{"formula": "α-cristobalite SiO2(101) with 4.9 single silanols per nm²", "case": "ordered monolayer of the aminosilane C10H16F9NSi (O-H* + R-SiMe2(NMe2) → O-SiMe2R* + HNMe2, R = 1H,1H,2H,2H-perfluorohexyl), 2.45 molecules per nm², 2 per cell", "xc": "r²SCAN+rVV10 on rev-vdW-DF2 geometries", "remark": "this kind of calculation missed its lab check; such changes were mostly too negative", "vacuum level shift ΔE_vac on coating, excluding band bending [eV]": 0.19}
{"formula": "underdense amorphous InGaZnO₄ of density 5.53 g/cm³", "case": "O atom (bonded to 2 In and 2 Ga; 2.86 Å from the defect) at an O vacancy holding two H (charge +2; as one H on metal and a hydroxyl; the missing O was bonded to 2 In and 1 Zn; nearest metals In at 2.1 Å, In at 2.1 Å, Zn at 2.6 Å, Zn at 3.6 Å and Zn at 3.6 Å)", "xc": "r2SCAN", "remark": "not checked against measurements; a learned potential made the glass; without the cell's charged background, about 0.2 eV higher per unit of positive charge; with the core hole its sign may differ", "O 1s BE shift (initial state only) vs. mean O BE of the defect-free film [eV]": 0.08, "initial-state chemical shift of the O 1s XPS binding energy from the same atom's defect-free value [eV]": 0.11}
{"formula": "loss of one H atom from adsorbed CH₃CH(CH₃)C(CH₃)CH₃ to the Ru(0001) surface, leaving CH₃C(CH₃)C(CH₃)CH₃* and H*", "xc": "rev-vdW-DF2", "remark": "not checked against measurements", "ΔEr (each adsorbed species calculated separately) [eV]": -0.49}
{"formula": "HfO2", "sg": "P42/nmc", "case": "N on O's site", "xc": "DD-RSH-CAM", "remark": "this method missed its lab check", "(-/+) thermodynamic transition level above the valence band edge [eV]": 3.02, "(-/+) thermodynamic transition level below the conduction band edge [eV]": 4.30}